{"compound": "LuMn2Si2", "space_group": "I4/mmm, #139", "method": "DFT (PBE)", "largest atomic magnetic moment [μB]": 1.88, "magnetization [T]": 0.00, "absolute value of the spin polarization at E_F [%]": 0.0, "energy advantage of parallel spin alignment over the best alternative arrangement [meV per magnetic atom]": -12}